DFT results

r2SCAN meta-GGA gives Hf₀.₅Zr₀.₅O₂ (polar orthorhombic, No. 29) doped with Ta on 6.25% of cation sites and N on 3.12% of anion sites (fully relaxed Hf₁₅Zr₁₅Ta₂O₆₂N₂ supercell, one special quasi-random structure) (remark: not checked against measurements) a calculated bandgap energy (counting any defect levels) of 4.0 eV.
HSE06 on r2SCAN+rVV10 geometries predicts that polar o-HfO₂ with 18.8% of the cations replaced by Ti (zero stress, one Hf₂₆Ti₆O₆₄ SQS supercell, coherent switching path through the t-phase) (remark: the tetragonal structure is distorted) has a calculated bandgap energy (at the transition state) of 4.5 eV.
r2SCAN meta-GGA predicts that zinc blende AlN with Sc on 25% of the cation sites (stress-free, one quasi-random Al36Sc12N48 cell) (remark: the same calculation in HSE06 missed its lab check) has a calculated bandgap energy (counting any defect levels) of 3.4 eV.
HSE06 on r2SCAN+rVV10 geometries predicts that GaN in the flat-layer P6_3/mmc-type hexagonal structure (planarity imposed), 50% of cation sites occupied by Sc (pinned to the wurtzite polymorph's (0001) surface mesh, biaxial in-plane strain of -2%, cation disorder from a single Ga₂₄Sc₂₄N₄₈ SQS) (remark: this method missed its lab check) has a calculated bandgap energy (counting any defect levels) of 2.7 eV.
r2SCAN+rVV10 gives an antiparallel bilayer of HfSe2 in AbC AcB stacking (at -2% biaxial strain, sites lettered from the bottom, anions in capitals) (remark: not checked against measurements) a calculated bandgap energy of 0.6 eV.
HSE06 on r2SCAN+rVV10 geometries predicts that Hf₀.₅Zr₀.₅O₂, antipolar o-phase (Pbca), Si on 6.25% of cation sites, 3.12% of O sites vacant and uncompensated (fully relaxed Hf₁₅Zr₁₅Si₂O₆₂ supercell, one special quasi-random structure) (remark: not checked against measurements) has a calculated bandgap energy (counting any defect levels) of 2.4 eV.
DFT (PBEsol) predicts that polar o-Hf₀.₅Zr₀.₅O₂ with 6.25% of the cations replaced by Y and 1.56% of the O sites left vacant as compensation ((111) film, +1% biaxial strain, one Hf₁₅Zr₁₅Y₂O₆₃ SQS) (remark: not checked against measurements) has a calculated bandgap energy (counting any defect levels) of 3.4 eV.
HSE06 on r2SCAN+rVV10 geometries gives a rutile (100) TiO₂/ZrO₂ SL (2 and 1 cation planes in turn, stress-free, space group Pnn2) (remark: not checked against measurements; the rutile cell can't hold a distortion that may lower it) a calculated bandgap energy of 3.8 eV.
DD-PBE0 on r2SCAN+rVV10 geometries predicts that perovskite LaScO3 ((001) film at +1% biaxial strain, space group P21/m) (remark: not checked against measurements) has a calculated bandgap energy of 6.0 eV.
HSE06 on r2SCAN+rVV10 geometries gives the α-PbO₂ phase of TiO₂ with 2 aluminum in place of titanium and 1 oxygen vacancy per 8 formula units (relaxed to zero stress, lowest-energy configuration sampled, SG P1) (remark: not checked against measurements; a lower form of the α-PbO2-type cell exists; the α-PbO2-type cell's phonons weren't tested) a calculated bandgap energy of 4.2 eV.
HSE06 on r2SCAN+rVV10 geometries gives wurtzite AlN with In on 8.33% of the cation sites ((0001) film at -1% biaxial strain, one quasi-random Al44In4N48 cell, uniform polarization reversal through the layered hexagonal structure) a calculated bandgap energy (at the transition state) of 4.3 eV.
DFT-LDA predicts that a 5-layer stack of MoS2 in AbA BcB CaC AcA CaC stacking (stacking listed bottom to top, anions in uppercase) (remark: not checked against measurements) has a calculated bandgap energy of 0.8 eV.